First-principles data

At the r2SCAN meta-GGA level, a Ga atom (neighbours O at 1.85, 1.85 and 1.95 Å; H at 1.54 Å; nearest metal In at 2.95 Å; 1.54 Å from the defect) at an O vacancy holding one H (charge -1; as H on metal; the missing O was bonded to 1 In and 2 Ga; nearest metals In at 1.8 Å, Ga at 2.0 Å, Ga at 2.2 Å, Ga at 3.3 Å and Ga at 3.5 Å) in a-InGaO (In:Ga = 1:5) (remark: such values missed their lab check; a learned potential made the glass; metals trap two of the electrons, and in HSE06 such forms are almost never as stable as charge +1) shows a quadrupole coupling C_Q of ⁷¹Ga of -27.4 MHz and a field-gradient asymmetry η of 0.60. According to r2SCAN meta-GGA, a Ga atom (bonded to 4 O; to 5 O without the defect; 2.44 Å from the defect) at an O vacancy (charge +2; the missing O was bonded to 2 Ga and 1 Zn; nearest metals Zn at 2.2 Å, Ga at 2.4 Å, Ga at 2.9 Å, Zn at 3.3 Å and Ga at 3.3 Å) in a-GaZnO (Ga:Zn = 5:1) (remark: such values missed their lab check; a learned potential made the glass; includes a lasting rearrangement of the glass) has a quadrupole coupling C_Q of ⁷¹Ga of 16.1 MHz and a field-gradient asymmetry η of 0.53. At the r²SCAN with semicore states level, a Ga atom (bonded to 4 O at 1.80 to 1.90 Å) (the higher in coupling of 2 such) in amorphous Ga-Zn oxide (Ga:Zn = 2:1) (defect-free, quenched sample 6) (remark: such values missed their lab check; a learned potential made the glass) shows a quadrupole coupling C_Q of ⁷¹Ga of 26.3 MHz. According to r²SCAN with semicore states, a Ga atom (bonded to 4 O at 1.81 to 1.89 Å) (the highest in coupling of 4 such) in amorphous mixed oxide of indium, gallium and zinc in the atomic proportions 1:4:1 (defect-free, quenched sample 3) (remark: such values missed their lab check; a learned potential made the glass) has a quadrupole coupling C_Q of ⁷¹Ga of 25.5 MHz.